Calculated properties

Q: What does r2SCAN give for KAmMo2O8 (space group #15)?
A: The V/N is 14 Å^3/atom.

Q: What does r2SCAN give for ScRh2Sb (space group I4/mmm)?
A: The occupation n_5p per Sb atom is 3.4 and the band center ε_5p − EF of occupied Sb states is -4.82 eV.